PBEsol on HSE06 geometries predicts that the V_As–V_Ga pair in zinc-blende GaAs (charge +1, spin 1/2, about Cs symmetry, nucleus: As with 3 Ga at 2.41 to 2.44 Å, 3.63 Å from the atom with the most spin, mean of 2 alike) (remark: sensitive to the k-mesh; the isotropic part lacks core polarization; in a test radical the isotropic part was over 25% off the all-electron value) has a ⁷⁵As isotropic hfcc of 95.1 MHz and a ⁷⁵As anisotropic hyperfine constant b (A∥ = a + 2b) of 16.2 MHz.
PBEsol on HSE06 geometries predicts that As on Si's site next to interstitial C in 4H-SiC [P63mc] (4H polytype, charge 0, spin 1/2, on the hexagonal site of Si, about Cs symmetry, nucleus: As with 4 C at 1.77 to 1.93 Å, part of the defect, 1.77 Å from the atom with the most spin) (remark: the isotropic part lacks core polarization; in a test radical the isotropic part was over 25% off the all-electron value) has a ⁷⁵As isotropic hfcc of -45.1 MHz and a ⁷⁵As anisotropic hyperfine constant b (A∥ = a + 2b) of -4.32 MHz.
r2SCAN on HSE06 geometries gives As_N in wurtzite AlN (charge +1, spin 1/2, about C3v symmetry, nucleus: As with 4 Al at 2.27 to 2.47 Å, part of the defect and with the most spin) (remark: the isotropic part lacks core polarization; in a test radical the isotropic part was over 25% off the all-electron value) a ⁷⁵As isotropic hfcc of -14.1 MHz and a ⁷⁵As anisotropic hyperfine constant b (A∥ = a + 2b) of 197 MHz.
HSE06 predicts that As on C's site next to a vacancy of C in C [Fd-3m] (charge 0, spin 1/2, about C2h symmetry, nucleus: As with 6 C at 1.99 to 2.02 Å, part of the defect, 2.01 Å from the atom with the most spin) (remark: the isotropic part lacks core polarization; in a test radical the isotropic part was over 25% off the all-electron value) has a ⁷⁵As isotropic hfcc of -231 MHz and a ⁷⁵As anisotropic hyperfine constant b (A∥ = a + 2b) of 12.4 MHz.